Computed values

gas-phase ion-pair formation e⁻ + GaH(OtBu) → Ga(OtBu)⁺ + H⁻ + e⁻
functional: PBE0-D3(BJ)//ωB97X-D3(BJ)
remark: not checked against measurements
thermochemical threshold at 0 K: 9.03 eV

low-density amorphous structure of InGaZnO$_4$ at 4.75 grams per cubic centimetre, O atom (bonded to 1 In, 1 Ga and 1 Zn at 1.86 to 2.13 Å), defect-free, quenched sample 5
functional: DFT (r2SCAN)
remark: such values missed their lab check; a learned potential made the glass
C_Q(¹⁷O): 5.26 MHz
electric field gradient asymmetry parameter: 0.48

gas-phase dissociation ZnMe(hfac) → Zn(hfac) + CH3, hfac: hexafluoroacetylacetonato
functional: ωB97M-V//ωB97X-D3(BJ)
remark: not checked against measurements
dissociation energy at 0 K: 3.20 eV

Cl-substituted H:Si(100)-(2×1) (6.8 Cl/nm² replacing H, originally one H per dimer atom), recoil ejection of Cl from the surface, kick along the outward normal to the Cl atom, which has 1 Cl-Si bond to the surface and is outermost, 1.18 nm² cell at 0 K, one trajectory after a recoil of 5.111 eV
functional: r2SCAN molecular dynamics
site-projected magnetic moment of the Cl (atomic spheres) at 10.13 fs: 0.00 Bohr magnetons
site-projected magnetic moment of the Cl (atomic spheres) at 22.51 fs: 0.00 Bohr magnetons
site-projected magnetic moment of the Cl (atomic spheres) at 38.02 fs: 0.00 Bohr magnetons
site-projected magnetic moment of the Cl (atomic spheres) at 58.61 fs: 0.41 Bohr magnetons
site-projected magnetic moment of the Cl (atomic spheres) at 82.46 fs: 0.50 Bohr magnetons

the aqueous cleavage of the Si-Br bond of SiH3-Br by F⁻, 3 further explicit waters, etchant at 1 mol/L, associative path
functional: ωB97M-V/C-PCM//B3LYP-D4
remark: this method missed its lab check; no saddle was found, so a constrained structure stands in for it; in ωB97M-V/SMD it lies below a neighboring minimum, so is no barrier from that side
Gibbs free energy of the first transition state (Si-F bond formation) relative to the separated reactants at 25 °C: 32.0 kJ mol⁻¹

pair of neutral V and Au atoms in vacuum, lowest electronic state found, relative to the separate atoms
functional: scalar-relativistic LDA
remark: not checked against measurements
pair interaction energy at an interatomic distance of 0.7 Å: 721.0 eV
pair interaction energy at an interatomic distance of 0.8 Å: 416.2 eV
pair interaction energy at an interatomic distance of 0.9 Å: 248.7 eV
pair interaction energy at an interatomic distance of 1 Å: 152.2 eV
pair interaction energy at an interatomic distance of 1.1 Å: 94.09 eV
pair interaction energy at an interatomic distance of 1.2 Å: 58.47 eV

a-SiO$_2$ with a surface OH coverage of 4.1 per nm², reaction O-H* + HfCl4 → O-HfCl3* + HCl at a full inhibitor layer of bis(dimethylamino)dimethylsilane (bound by SiMe2(NMe2)2 + H* → SiC4H12N* + C2H7N; 2.1 per nm²), 1.45 nm² cell
functional: r2SCAN+rVV10
remark: not checked against measurements; one patch of a glass that a learned potential made; the slab has a lower form; the top may be a constrained point on the way into the layer
saddle-point energy relative to the isolated reactants: -0.57 eV
ΔE$_{TS}$ = E$_{TS}$(with inhibitor) − E$_{TS}$(without inhibitor), best site on each surface: 0.16 eV

gaseous AlH2Ph, name: dihydrido(phenyl)aluminium
functional: PBE0-D3(BJ)//ωB97X-D3(BJ)
remark: not checked against measurements
ionization energy without geometry relaxation: 9.19 eV
IP_ad: 8.82 eV
vertical electron affinity: 0.36 eV
adiabatic electron affinity: 0.55 eV
VDE of the anion: 1.14 eV